According to r²SCAN with spin–orbit coupling, free carriers (electrons) in hexagonal praseodymium(III) hydroxide has a (PF/τ)_max (300 K) of 3.1 ×10¹⁰ W/(m K² s), a (PF/τ)_max (600 K) of 8.3 ×10¹⁰ W/(m K² s) and a (PF/τ)_max (900 K) of 14 ×10¹⁰ W/(m K² s).
According to r²SCAN, ilmenite-type zinc metagermanate (space group R-3) has an ε(0) of 14.1.
At the r²SCAN+U level, LiMn4O8 (space group P212121) (evaluated at temperature T = 300 K) shows a frequency at which the normalised accumulated lattice thermal conductivity for 100 nm crystallites reaches 50% of 87 cm-1 and a frequency at which the normalised accumulated lattice thermal conductivity for 100 nm crystallites reaches 90% of 162 cm-1.
At the r²SCAN level, CaCuN (space group P42/mmc) (evaluated at temperature T = 300 K) shows a frequency ω at which the normalized cumulative κ_L reaches 50% of 121 cm-1 and a frequency ω at which the normalized cumulative κ_L reaches 90% of 236 cm-1.
At the r²SCAN+rVV10 and PBEsol+U level, Ba2MnTeSe2 (space group Pnma) shows an ε_∞ of 6.37, an ionic permittivity of 5.58, an optical refractive index of 2.52, a birefringence Δn of 0.049, a sub-gap reflectivity R of 0.187 and an electronic polarizability α_e of 29.4 Å³ per formula unit.
At the r²SCAN with spin–orbit coupling level, BaCuScTeSe2 (space group Cmcm) (remark: The undoped crystal's own electrons and holes change the coefficient by 10 μV/K or more up to 10¹⁸ per cm³ at 600 K and up to 10¹⁹ at 900 K, and the second set's often at heavier doping and lower temperature too. Those values hang on the gap, and on giving electrons and holes the same relaxation time. r2SCAN usually makes a gap too narrow. HSE06 gives these bands a gap of 0.93 eV) shows an undoped Seebeck coefficient at room temperature in the density-of-states scattering model of 558 uV/K, an undoped Seebeck coefficient at 600 K in the density-of-states scattering model of 250 uV/K and an undoped Seebeck coefficient at 900 K in the density-of-states scattering model of 155 uV/K.
At the r²SCAN+rVV10 level, Tl6SI4 (space group P4/mnc) (remark: without LO-TO splitting) shows a highest optical phonon frequency at Γ of 179 cm-1.
At the r²SCAN level, Sc8N5 (space group R-3m) shows a vibrational Helmholtz free energy at 50 K of 62 meV atom⁻¹, a vibrational Helmholtz free energy at 100 K of 61 meV atom⁻¹, a vibrational Helmholtz free energy at 200 K of 54 meV atom⁻¹, a vibrational Helmholtz free energy at 298 K of 39 meV atom⁻¹, a vibrational Helmholtz free energy at 600 K of -43 meV atom⁻¹ and a vibrational Helmholtz free energy at 1000 K of -209 meV atom⁻¹.
At the r²SCAN level, Gd4Zr3O12 (space group P-1) (at 600 K) shows a frequency ω at which the normalized cumulative κ_L reaches 50% of 55 cm-1 and a frequency ω at which the normalized cumulative κ_L reaches 90% of 157 cm-1.
At the r²SCAN level, La10Si8O3 (space group P6/mmm) shows a K_0 of 83 GPa.
According to r²SCAN+U and HSE06, Y3CoO6 (space group Cmc21) has an ε(0) of 14.6.
According to r²SCAN, YNi4Si (space group Cmmm) has a per cent change in a-axis length for a unit-cell volume change of 1 per cent of 0.42, a percentage b-axis strain at 1% volumetric strain of 0.34 and an axial strain ε_c (%) at a volume strain of 1% of 0.25.